DFT results

SrCaNBr (P63mc)
functional: DFT-r2SCAN
static dielectric constant: 13.1

Ca2NI (P6_3/mmc, hexagonal), +2% biaxial strain in the (10-10) plane
functional: DFT-r2SCAN
static dielectric constant: 14.7

ordered In0.25Al0.75Sb (I-42m, tetragonal), -1% biaxial strain in the (100) plane
functional: DFT-r2SCAN
static dielectric constant: 12.5

SiO2 (Cc, monoclinic), +0.8% biaxial strain in the (010) plane
functional: DFT-PBEsol
static dielectric constant: 3.9
experiment: unstrained SiO2 (amorphous, fused silica): static permittivity 3.75 (293 K)

Mg2GeSiSb4 (I-4)
functional: DFT-r2SCAN
remark: doubtful
static dielectric constant: 13.5

RbAgO2 (Cmcm, orthorhombic)
functional: r²SCAN+D4
static dielectric constant: 6.4

SrMg2TeO6 (R-3, rhombohedral), at 5 GPa
functional: DFT-PBEsol
static dielectric constant: 11.3

ordered Cs0.5Rb0.5NaTiO3 (Amm2, orthorhombic), +3.6% uniaxial strain along [100]
functional: DFT-PBEsol
static dielectric constant: 12.9

ZnN6 (C2, monoclinic)
functional: DFT-r2SCAN
static dielectric constant: 5.0

Rh4SbAs3Se4 (R3, rhombohedral)
functional: DFT-PBEsol
remark: doubtful
static dielectric constant: 27.5

LaAuSe2 (C2/m)
functional: DFT-r2SCAN
static dielectric constant: 14.3

CsIBr6 (R-3m)
functional: DFT-r2SCAN
remark: doubtful: two programs disagree under PBEsol
static dielectric constant: 10.7

rock-salt MgSe (Fm-3m), +2.4% uniaxial strain along [001]
functional: DFT-r2SCAN
static dielectric constant: 19.7

RbLiTiF6 (P312)
functional: DFT-r2SCAN
static dielectric constant: 5.9

ordered In0.5Ga0.25Al0.25P (Cm, monoclinic), -2.4% biaxial strain in the (100) plane
functional: DFT-r2SCAN
static dielectric constant: 11.2

Ba2TlSbO6 (I4/m, tetragonal)
functional: DFT-PBEsol
remark: doubtful
static dielectric constant: 23.2

MgGa2HfO6 (R3)
functional: DFT-PBEsol
static dielectric constant: 15.9

α-TeO2 (P4_12_12, tetragonal), +2.4% uniaxial strain along [100]
functional: DFT-r2SCAN
static dielectric constant: 21.3
experiment: unstrained TeO2 (P41212): static permittivity 23.4 (single crystal, 298 K)

KF2 (R-3m, rhombohedral)
functional: r²SCAN+D3(BJ)-ATM
static dielectric constant: 6.9

Rb2MgCl4 (I4/mmm, tetragonal)
functional: DFT-PBEsol
static dielectric constant: 7.8

ordered Ag2ZnSiSe1.5S2.5 (P1, triclinic)
functional: DFT-PBEsol
static dielectric constant: 10.0

NaYO2 (P63/mmc), +2% uniaxial strain along [11-20]
functional: DFT-r2SCAN
static dielectric constant: 14.8

KAlSiO4 (I-4, tetragonal)
functional: DFT-PBEsol
static dielectric constant: 5.8

Mg2SiO4 (P-3m1, trigonal), +3.6% uniaxial strain along [11-20]
functional: DFT-PBEsol
static dielectric constant: 9.3
experiment: unstrained Mg2SiO4 (forsterite, Pnma): static permittivity 6.2 (298 K)

SiC2N4 (Pn-3m, cubic)
functional: DFT-r2SCAN
static dielectric constant: 4.5

Fr2LuAgBr6 (Fm-3m), +1.5% uniaxial strain along [110]
functional: DFT-PBEsol
static dielectric constant: 10.8

BaZrN2 (P4/nmm, tetragonal), at 8 GPa
functional: DFT-PBEsol
remark: doubtful
static dielectric constant: 29.5

CsLiTe (P4/nmm, tetragonal)
functional: DFT-PBEsol
static dielectric constant: 8.8

Al2TeSe4 (I4/m), -3% uniaxial strain along [110], other dimensions held
functional: DFT-r2SCAN
static dielectric constant: 16.4

ordered KBaAs0.5P0.5 (P-4m2, tetragonal)
functional: DFT-r2SCAN
static dielectric constant: 9.8

LaYSe3 (Pnma)
functional: DFT-r2SCAN
static dielectric constant: 19.9

CaSnF6 (Fm-3m, cubic)
functional: PBEsol+D3(BJ)-ATM
static dielectric constant: 4.8